Calculated properties

| formula | space group | system | method | pair binding energy (Mg_Hf²⁻ + Mg_Hf⁰ -> (Mg_Hf–Mg_Hf)²⁻, positive if bound) [eV] |
|---|---|---|---|---|
| monoclinic HfO2 | P21/c | Mg on Hf's site next to Mg on Hf's site | r2SCAN | 0.64 |